DFT results

Q: What does PBEsol give for BaPbSe2 (barium lead selenide) (P4/mmm, no. 123)?
A: The volume is 31.8 Å3/atom.

Task: estimate the r²SCAN+SOC result for InAl6Sb3As4 (C2/m, no. 12).
Answer: volume 21.1 Å3/atom

Q: What does TM give for SrBi2ZrO6 (strontium bismuth zirconium oxide) (R3, no. 146) (at 4 GPa)?
A: The volume is 14.9 Å3/atom.

Q: What does SOGGA11 give for Mo3GaC2 (molybdenum gallium carbide) (P6_3/mmc, no. 194)?
A: The volume is 12.5 Å3/atom.

Task: estimate the r2SCAN result for CsZnGaF6 (cesium zinc gallium fluoride) (P312, no. 149).
Answer: volume 17.5 Å3/atom

Q: What does optPBE-vdW give for intermetallic MgScCuZn (F-43m, no. 216)?
A: The volume is 17.2 Å3/atom.

Task: estimate the PBEsol result for dilithium disulfide (P-6m2, no. 187).
Answer: volume 16.4 Å3/atom

Q: What does rVV10 give for ScBr2Cl (C2/m)?
A: The volume is 29.2 Å3/atom.